4H-SiC in P63mc, Ca on Si's site, 4H polytype, charge +1, spin 3/2, on the quasi-cubic site of Si, about Cs symmetry, nucleus: Si with 4 C at 1.83 to 1.89 Å, 3.85 Å from the atom with the most spin, mean of 4 alike | DD-PBE0 on HSE06 geometries (remark: a state with opposed spins is lower; the ground state is unsure) | integrated spin magnetization in the atom's Voronoi volume 0.004 electrons
monoclinic HfO2 in P21/c, La on Hf's site next to W on Hf's site, charge -1, spin 1, about C1 symmetry, nucleus: W with 7 O at 1.97 to 2.21 Å, part of the defect and with the most spin | r2SCAN on HSE06 geometries | integrated spin magnetization in the atom's Voronoi volume 1.443 electrons
cubic Y2O3 in Ia-3, Zn on Y's site, charge 0, spin 1/2, on the Y site with 6 O at a mean 2.28 Å, about C1 symmetry, nucleus: Zn with 4 O at 2.00 to 2.21 Å, part of the defect, 2.86 Å from the atom with the most spin | DD-PBE0 on HSE06 geometries (remark: a lower, rearranged state exists) | integrated spin magnetization in the atom's Voronoi volume -0.003 electrons
rutile tin dioxide in P42/mnm, Ga_Sn-Sb_Sn complex, charge +1, spin 1/2, about Cs symmetry, nucleus: Sn with 6 O at 2.03 to 2.21 Å, 2.21 Å from the atom with the most spin | DD-PBE0 on HSE06 geometries | integrated spin magnetization in the atom's Voronoi volume -0.006 electrons